Calculated properties

r²SCAN run on tetragonal Cr3Rh4Si (#139) finished: nearest-neighbour bond length d(Cr–Rh) = 2.54 Å, nearest-neighbour bond length d(Rh–Si) = 2.54 Å
r²SCAN run on orthorhombic Zn3Al (#47) finished: average Bader volume of Zn = 15.4 Å3, average Bader volume of Al = 13.2 Å3
r²SCAN run on tetragonal Na2H2S (#139) finished: effective mass of electrons = 0.45 mₑ
r2SCAN+rVV10 run on monoclinic C12H14Cl2 (#14) finished: second-order elastic constant C46 = 6.4 GPa